| Formula | System | Theory | Remark | Smallest bond length d(O–Al) [Å] | Longest O-Al bond distance [Å] | Interatomic distance of the O-Mo bond (substrate to adsorbate) [Å] |
|---|---|---|---|---|---|---|
| hydroxylated α-Al2O3(0001) (15.3 bridging OH/nm²) | surface O atom (bonded to 2 Al, and to Mo of the adsorbate; level with the adsorbate-free surface's top heavy atom; one of 3 alike) beside the adsorbed product of the step O-H* + (O)2MoF4* → (O)3MoF3* + HF (earlier: MoF6 binds at O-H and loses F as HF, then the grafted group loses F as HF to another O-H), 0.73 nm⁻² coverage | r2SCAN+rVV10 | the product may have lower forms | 1.88 | 2.05 | 1.83 |